{"formula": "ordered AlP0.25As0.75", "sg": "Pmm2", "xc": "MACE-MPA-0 (machine-learned potential)", "lowest optical-branch frequency at the BZ center (negative for an imaginary mode) [1/cm]": 91.20}
{"formula": "HfWN2", "sg": "P-3m1", "xc": "SevenNet-l3i5 (machine-learned potential)", "lowest optical-branch frequency at the BZ center (negative for an imaginary mode) [1/cm]": 60.17}
{"formula": "iridium palladium germanide IrPdGe", "sg": "P4/nmm", "xc": "DFT (PBE)", "lowest optical-branch frequency at the BZ center (negative for an imaginary mode) [1/cm]": 33.77}
{"formula": "magnesium cadmium zinc oxide Mg2CdZnO4", "sg": "P4/mmm", "case": "(001) biaxial strain, ε∥ = +3%, ε⊥ = 0", "xc": "SevenNet-l3i5 (machine-learned potential)", "lowest optical-branch frequency at the BZ center (negative for an imaginary mode) [1/cm]": -61.08}
{"formula": "ScIn3Ga2As6", "sg": "Cm", "xc": "PET-OMAD-S+D3(BJ) (machine-learned potential)", "lowest optical-branch frequency at the BZ center (negative for an imaginary mode) [1/cm]": 21.25}
{"formula": "lead zirconium telluride Pb3Zr2Te7", "sg": "I4/mmm", "xc": "PET-OMat-S (machine-learned potential)", "lowest optical-branch frequency at the BZ center (negative for an imaginary mode) [1/cm]": -71.77}
{"formula": "InGa5P5As", "sg": "P3m1", "case": "+1% uniaxial strain along [0001]", "xc": "DFT (PBE)", "lowest optical-branch frequency at the BZ center (negative for an imaginary mode) [1/cm]": 42.12}
{"formula": "InAl2AsSb2", "sg": "P3m1", "xc": "PET-OMAD-S (machine-learned potential)", "lowest optical-branch frequency at the BZ center (negative for an imaginary mode) [1/cm]": 38.92}